Computed values

Crystal	Space group	Theory	Average volume per atom [A^3/atom]
scandium magnesium tin oxide (Sc₂MgSnO₆)	P6̄m2, hexagonal	GGA-PBEsol	11.9
Mg₂ZnS₂Se	Cm, monoclinic	PET-MAD-S 1.6 (machine-learned potential)	22.7